crystal & case & theory & remark & result \\
\hline
Y$_2$Si$_2$O$_7$ in non-crystalline form & one N2 molecule, lowest-energy site in one cell, centered 2.6 Å from the nearest atom of the pristine glass, shortest contact N–O 2.52 Å & PBE0-D3(BJ) on r²SCAN+rVV10 geometries & not checked against measurements; a learned potential made the glass & gas insertion energy E$_{ins}$ (w.r.t. the free gas, negative for binding) 0.28 eV \\
hydroxylated (101) face of α-cristobalite SiO$_2$ with 4.9 OH nm⁻² present as single silanols & band of the O-H stretch of weakly hydrogen-bonded OH bonded to Si (4 modes per cell) at the reacting site after the step O-H* + MoOCl4 → O-MoOCl3* + HCl, A$_{cell}$ = 1.6 nm² & r²SCAN+rVV10 & not checked against measurements; the product may have lower forms & infrared intensity per cell for polarization perpendicular to the surface 130 km/mol \\